* atomic N adlayer on Al-terminated Al3Ta(110), A = 1.4 nm²: RPBE//rev-vdW-DF2 (remark: not checked against measurements; the surface itself rearranges; at best metastable in rev-vdW-DF2; may be far too high, as forms that rebuild the surface were set aside) mean formation energy per adsorbate (11.5 per nm², against N2(g)) -0.45 eV, mean formation energy per adsorbate (12.2 per nm², against N2(g)) -0.34 eV
* an adlayer of acac on Si-terminated CoSi2(111), 1.12 nm² cell, acac: acetylacetonate: rev-vdW-DF2 (remark: not checked against measurements) mean formation energy per adsorbate (0.9 per nm², against CH4(g), H2O(g) and H2(g)) 4.32 eV, mean formation energy per adsorbate (1.8 per nm², against CH4(g), H2O(g) and H2(g)) 4.32 eV, mean formation energy per adsorbate (2.7 per nm², against CH4(g), H2O(g) and H2(g)) 4.41 eV
* layer of nitrogen atoms adsorbed on the silicon-terminated (021) face of ZrSi2 (indexed with c < a < b), A = 0.92 nm²: RPBE//rev-vdW-DF2 (remark: not checked against measurements; the surface itself rearranges; lies above a mixture of thinner and denser layers in rev-vdW-DF2; may be far too high, as forms that rebuild the surface were set aside) mean formation energy per adsorbate (13.1 per nm², against N2(g)) -0.48 eV
* C5H4Et adsorbed on Ru(10-15), A = 1.69 nm²: RPBE//rev-vdW-DF2 (remark: not checked against measurements) mean formation energy per adsorbate (0.6 per nm², against CH4(g) and H2(g)) 6.74 eV, mean formation energy per adsorbate (1.2 per nm², against CH4(g) and H2(g)) 6.86 eV, mean formation energy per adsorbate (1.8 per nm², against CH4(g) and H2(g)) 6.94 eV, mean formation energy per adsorbate (2.4 per nm², against CH4(g) and H2(g)) 7.04 eV, mean formation energy per adsorbate (3.0 per nm², against CH4(g) and H2(g)) 7.46 eV, mean formation energy per adsorbate (4.1 per nm², against CH4(g) and H2(g)) 8.33 eV
* an adlayer of atomic H on Rh(111), 1.01 nm² cell: rev-vdW-DF2 mean formation energy per adsorbate (1.0 per nm², against H2(g)) -0.52 eV, mean formation energy per adsorbate (4.0 per nm², against H2(g)) -0.52 eV, mean formation energy per adsorbate (6.0 per nm², against H2(g)) -0.52 eV, mean formation energy per adsorbate (7.9 per nm², against H2(g)) -0.51 eV, mean formation energy per adsorbate (9.9 per nm², against H2(g)) -0.50 eV, mean formation energy per adsorbate (11.9 per nm², against H2(g)) -0.50 eV
* an adlayer of CH3O on Si-terminated HfSi(210) (axes b < c < a), 1.07 nm² cell: r²SCAN+rVV10//rev-vdW-DF2 (remark: not checked against measurements; the surface itself rearranges) mean formation energy per adsorbate (9.4 per nm², against CH4(g), H2O(g) and H2(g)) 0.19 eV
* atomic Mo adlayer on Si-terminated tetragonal MoSi2(112), A = 1.24 nm²: r²SCAN+rVV10//rev-vdW-DF2 (remark: not checked against measurements; the surface itself rearranges; lies above a mixture of thinner and denser layers in rev-vdW-DF2; may be far too high, as forms that rebuild the surface were set aside) mean formation energy per adsorbate (14.5 per nm², against Mo(s)) 0.67 eV
* an adlayer of CN on Si-terminated tetragonal WSi2(112), 1.24 nm² cell: RPBE//rev-vdW-DF2 (remark: not checked against measurements; the surface itself rearranges; may be far too high, as forms that rebuild the surface were set aside) mean formation energy per adsorbate (11.3 per nm², against CH4(g), NH3(g) and H2(g)) 3.30 eV, mean formation energy per adsorbate (12.9 per nm², against CH4(g), NH3(g) and H2(g)) 3.32 eV
* Si-covered Co(0001) surface (atomic Si adlayer), A = 0.85 nm²: RPBE//rev-vdW-DF2 (remark: not checked against measurements) mean formation energy per adsorbate (1.2 per nm², against SiH4(g) and H2(g)) -0.11 eV, mean formation energy per adsorbate (11.8 per nm², against SiH4(g) and H2(g)) -0.56 eV, mean formation energy per adsorbate (14.1 per nm², against SiH4(g) and H2(g)) -0.48 eV, mean formation energy per adsorbate (18.8 per nm², against SiH4(g) and H2(g)) -0.18 eV
* atomic Br adlayer on Hf/N-terminated HfN(100), A = 1.03 nm²: rev-vdW-DF2 (remark: not checked against measurements; a forced packing, past saturation; the program warned about an electronic state) mean formation energy per adsorbate (9.7 per nm², against Br2(g)) -2.15 eV
* adlayer of Cp on Si-terminated C54-TiSi2(111), A = 1.82 nm²: RPBE//rev-vdW-DF2 (remark: not checked against measurements; a forced packing, past saturation) mean formation energy per adsorbate (6.6 per nm², against CH4(g) and H2(g)) 8.78 eV
* CHC adlayer on Si-terminated TaSi2(10-12), A = 1.53 nm²: rev-vdW-DF2 (remark: not checked against measurements; the surface itself rearranges; lies above a mixture of thinner and denser layers in rev-vdW-DF2) mean formation energy per adsorbate (7.9 per nm², against CH4(g) and H2(g)) 3.00 eV, mean formation energy per adsorbate (9.8 per nm², against CH4(g) and H2(g)) 3.23 eV, mean formation energy per adsorbate (10.5 per nm², against CH4(g) and H2(g)) 3.33 eV
* layer of adsorbed CH on the Al-terminated γ-TiAl(110) slab, A = 1.37 nm²: optB88-vdW//rev-vdW-DF2 (remark: not checked against measurements; the surface itself rearranges) mean formation energy per adsorbate (8.8 per nm², against CH4(g) and H2(g)) 1.07 eV
* atomic C adlayer on the Sc/Si-terminated ScSi(010) surface (c < a < b), A = 1.16 nm²: r²SCAN+rVV10//rev-vdW-DF2 (remark: not checked against measurements; the surface itself rearranges; may be far too high, as forms that rebuild the surface were set aside) mean formation energy per adsorbate (10.3 per nm², against CH4(g) and H2(g)) 2.19 eV
* atomic F adlayer on Al/Rh-terminated RhAl(110), A = 1.01 nm²: RPBE//rev-vdW-DF2 (remark: not checked against measurements) mean formation energy per adsorbate (1.0 per nm², against F2(g)) -3.31 eV, mean formation energy per adsorbate (4.0 per nm², against F2(g)) -3.28 eV, mean formation energy per adsorbate (5.9 per nm², against F2(g)) -3.28 eV, mean formation energy per adsorbate (7.9 per nm², against F2(g)) -3.23 eV
* NH2 adsorbate layer on the mixed Ni–Si termination of NiSi(010) (axis convention b < a < c), A = 1.16 nm²: RPBE//rev-vdW-DF2 (remark: not checked against measurements; the surface itself rearranges) mean formation energy per adsorbate (12.1 per nm², against NH3(g) and H2(g)) 0.13 eV
* atomic H adlayer on Si-terminated Mo3Si(110), A = 1.35 nm²: rev-vdW-DF2 (remark: not checked against measurements; at best metastable in rev-vdW-DF2) mean formation energy per adsorbate (20.7 per nm², against H2(g)) -0.11 eV
* (111) facet of Al3Sc, Al/Sc-terminated, with adsorbed CHC, A = 1.16 nm²: r²SCAN+rVV10//rev-vdW-DF2 (remark: not checked against measurements) mean formation energy per adsorbate (0.9 per nm², against CH4(g) and H2(g)) 3.14 eV
* atomic H adlayer on Al-terminated Al3Ti(110), A = 1.4 nm²: RPBE//rev-vdW-DF2 (remark: not checked against measurements) mean formation energy per adsorbate (15.0 per nm², against H2(g)) 0.03 eV, mean formation energy per adsorbate (17.1 per nm², against H2(g)) 0.03 eV, mean formation energy per adsorbate (21.4 per nm², against H2(g)) 0.05 eV
* atomic C overlayer on CsCl-type RuSi(110) terminated by both Ru and Si, A = 0.97 nm²: r²SCAN+rVV10//rev-vdW-DF2 (remark: not checked against measurements; the surface itself rearranges; lies above a mixture of thinner and denser layers in rev-vdW-DF2) mean formation energy per adsorbate (6.2 per nm², against CH4(g) and H2(g)) 2.75 eV, mean formation energy per adsorbate (8.2 per nm², against CH4(g) and H2(g)) 2.83 eV, mean formation energy per adsorbate (10.3 per nm², against CH4(g) and H2(g)) 2.85 eV, mean formation energy per adsorbate (12.3 per nm², against CH4(g) and H2(g)) 2.87 eV
* adlayer of TiCp on N/Ti-terminated TiN(100), A = 1.34 nm²: RPBE//rev-vdW-DF2 (remark: not checked against measurements) mean formation energy per adsorbate (0.7 per nm², against Ti(s), CH4(g) and H2(g)) 6.34 eV, mean formation energy per adsorbate (2.2 per nm², against Ti(s), CH4(g) and H2(g)) 5.89 eV, mean formation energy per adsorbate (3.7 per nm², against Ti(s), CH4(g) and H2(g)) 6.30 eV, mean formation energy per adsorbate (5.2 per nm², against Ti(s), CH4(g) and H2(g)) 7.18 eV
* CH3O adlayer on Si-terminated NiSi2(111), A = 1.15 nm²: optB88-vdW//rev-vdW-DF2 (remark: not checked against measurements; the surface itself rearranges) mean formation energy per adsorbate (8.7 per nm², against CH4(g), H2O(g) and H2(g)) 0.03 eV, mean formation energy per adsorbate (9.5 per nm², against CH4(g), H2O(g) and H2(g)) 0.13 eV
* (110) facet of IrAl, Al/Ir-terminated, with adsorbed CH3O, A = 1.02 nm²: rev-vdW-DF2 (remark: not checked against measurements; the surface itself rearranges; at best metastable in rev-vdW-DF2; may be far too high, as forms that rebuild the surface were set aside) mean formation energy per adsorbate (12.7 per nm², against CH4(g), H2O(g) and H2(g)) 1.01 eV
* an adlayer of CH on Si/Ti-terminated Ti5Si3(0001), 1.44 nm² cell: optB88-vdW//rev-vdW-DF2 (remark: not checked against measurements; the surface itself rearranges; its magnetic state may differ from rev-vdW-DF2's) mean formation energy per adsorbate (9.0 per nm², against CH4(g) and H2(g)) 1.14 eV